First-principles data

- CoPdZn6 [P4/mmm], Fe substituting for Pd, 1 in 4: DFT-PBEsol substitution energy E_sub 1.3 eV
- Cu2TeY2 [P-6m2], cobalt substitutional on copper (Co_{Cu}) (site 2 of 2), 1 of 12 replaced: PET-OMat-S (machine-learned potential) substitution energy E_sub 0.1 eV
- C2OZr3 [C2/m], fluorine substitutional on oxygen (F_{O}), 1 of 6 replaced: DFT-PBEsol substitution energy E_sub 1.3 eV
- GeTe4Ti [Cmc21], selenium substitutional on tellurium (Se_{Te}) (site 4 of 4), 1 of 24 replaced: r2SCAN+D3(BJ)-ATM substitution energy E_sub -0.4 eV
- C6Cd2N6Ru [P-31m], phosphorus substitutional on nitrogen (P_{N}), 1 of 18 replaced: DFT-r2SCAN (remark: doubtful: the cell isn't fully relaxed) substitution energy E_sub 2.6 eV
- Sc3In5 [Cmmm], Ga substituting for In (site 3 of 3), 1 in 20: DFT-r2SCAN substitution energy E_sub 0.0 eV
- ordered AlP0.5Sb0.5 [Pmc21], lead substitutional on aluminum (Pb_{Al}) (site 2 of 2), 1 of 16 replaced: MACE-MPA-0 (machine-learned potential) substitution energy E_sub 1.3 eV
- Cu5Sc [P6/mmm], zinc substitutional on copper (Zn_{Cu}) (6-fold site), 1 of 30 replaced: DFT (LDA) (remark: doubtful: it includes the strain energy of another functional's geometry) substitution energy E_sub -0.2 eV